{"formula": "Sb2Se2Te", "sg": "R3m", "case": "sheet, 1 layer", "xc": "hybrid DFT (HSE06)", "remark": "doubtful", "E_vac − E_CBM [eV]": 4.70}